| formula | symmetry | functional | mean atoms-in-molecules (AIM) charge on Ag [e] | mean atoms-in-molecules (AIM) charge on Bi [e] | mean atoms-in-molecules (AIM) charge on Se [e] |
|---|---|---|---|---|---|
| rhombohedral AgBiSe2 | R-3m | DFT (r2SCAN) | 0.41 | 1.11 | -0.76 |